Within rev-vdW-DF2, the band of the bend of OH bonded to Al (one mode per cell) at the reacting site before the step O-H* + SiMe3(NMe2) → O-SiMe3* + HNMe2 on a-Al₂O₃ with 7.2 surface OH sites per nm² (A_cell = 1.1 nm²) (remark: such values missed their lab check in r2SCAN+rVV10; one small patch, and a learned potential made the glass) is found to have a harmonic vibrational frequency of 670 cm-1.
The band of the antisymmetric C-H stretch of CH3 bonded to C (4 modes per cell) at the reacting site after the step O-H* + O-Hf(NEtMe)3* → (O)2Hf(NEtMe)2* + HNEtMe (earlier: Hf(NEtMe)4 binds at O-H and loses NEtMe as HNEtMe) on amorphous SiO2 with 4.1 OH per nm² (1.5 nm² cell) was studied in r2SCAN+rVV10 (remark: such values missed their lab check in r2SCAN+rVV10; one small patch, and a learned potential made the glass; the product may have lower forms), where its intensity-weighted average harmonic wavenumber equals 3099 cm-1, its anharmonicity-corrected wavenumber (Morse model) equals 2971 cm-1 and its ν̃_harm with H replaced by ²H equals 2295 cm-1.
Within rev-vdW-DF2, the band of the rock of AsH2 bonded to Si (mixed with the bend of SiH bonded to three Si; one mode per cell) at the reacting site after the step AsH3(g) → AsH2* + H* (at two bonded surface atoms (bare Si and bare Si)) on Si(110) slab with H atoms on the remaining surface sites (A_cell = 1.3 nm²) (remark: the product may have lower forms) is found to have a harmonic vibrational frequency of 604 cm-1.
Within rev-vdW-DF2, the band of the bend of NH bonded to two Si (mixed with the antisymmetric Si-N stretch of NH bonded to two Si; the higher in wavenumber of 2 such; 4 modes per cell) on amorphous Si3N4 with 4.3 F and 4.3 NH per nm² (A_cell = 1.2 nm²) (remark: such values missed their lab check in r2SCAN+rVV10; one small patch, and a learned potential made the glass) is found to have an intensity-weighted average harmonic wavenumber of 1086 cm-1.
The band of the O-H stretch of OH bonded to Hf (3 modes per cell) on hydroxylated m-HfO₂(-111) surface (coverages in nm⁻²: terminal OH 2.3, bridging OH 2.3, H₂O 2.3) (A_cell = 1.3 nm²) was studied in PBEsol (remark: such values missed their lab check in r2SCAN+rVV10), where its intensity-weighted average harmonic wavenumber equals 3692 cm-1.
Within rev-vdW-DF2, the band of the rock of OH2 bonded to Ga (3 modes per cell) on GaN(0001), with OH on three in four of the top Ga atoms and H2O on the rest (1.0 nm² cell) (remark: the slab has an unscreened polarization field) is found to have an intensity-weighted average harmonic wavenumber of 1145 cm-1.
The band of the antisymmetric deformation of SiH3 bonded to Ge (4 modes per cell) at the reacting site after the step Si2H6(g) → SiH3* + SiH3* (at the two atoms of one dimer (bare Ge and bare Ge)) on otherwise hydrogen-saturated 2×1 germanium (001) surface (A_cell = 2.6 nm²) was studied in r2SCAN+rVV10 (remark: the product may have lower forms), where its intensity-weighted average harmonic wavenumber equals 937 cm-1 and its ν̃_harm with H replaced by ²H equals 672 cm-1.